Substitutional Er on the Pb site in PZT 50/50 (R3m) (Wyckoff 3a site, 9-fold coordinated by O, mean neighbour distance 2.77 Å) was studied in DFT-r2SCAN, where its distance from the Er atom to its nearest neighbour, O (charge +1) equals 2.19 Å, its displacement of the Er atom from the lattice site (charge +1) equals 0.45 Å, its distance from the Er atom to its nearest neighbour, O (charge 0) equals 2.20 Å and its displacement of the Er atom from the lattice site (charge 0) equals 0.43 Å.